ωB97M-V/SMD//B3LYP-D4 with no outer waters and a literature proton hydration energy predicts that the protolytic equilibrium [WO₂(C₂H₄O₂)₂(OH)₂] ⇌ [WO₂(C₂H₃O₂)₂(OH)(H₂O)]⁻ + H⁺ in aqueous medium (ligand, in any protonation state: acetate) (remark: this method missed its lab check; the method's mean absolute error on like measurements is 4.1 log units) has an acid dissociation constant (pKa) at 25 °C of -0.6 and a Δ_rG° at 25 °C of -3.4 kJ mol⁻¹.
optB88-vdW//rev-vdW-DF2 predicts that SiH₃Cl* → SiH₂Cl* + H* on NbSi₂(10-12), Si-terminated, 7.8 CH₃ nm⁻² precoverage (1.53 nm² cell) (remark: the same calculation in rev-vdW-DF2 missed its lab check on clean surfaces' barriers; the surface itself rearranges; the layer rearranges into a higher form than its reference, and a lower one may exist; may include a further rebuilding of the surface; any barrier to entering the layer is left out) has an apparent activation energy relative to the gas-phase reactant of -0.10 eV.
CCSD(T)//ωB97X-D3(BJ) gives the gas-phase addition RuO4 + HF → RuO3(OH)F (remark: not checked against measurements; a species has a lower, rearranged form) a reaction enthalpy ΔH_r (298 K) of 88.6 kJ mol⁻¹.
rev-vdW-DF2//r2SCAN+rVV10 gives NH₂ on the (101) surface of α-cristobalite SiO₂ carrying 4.9 OCH₃ groups per nm² (coverage 0.61 per nm², intact) (remark: not checked against measurements; at best metastable, as a reacted form is lower in r2SCAN+rVV10) an E_ad (negative values indicate attraction to the surface) of -0.26 eV.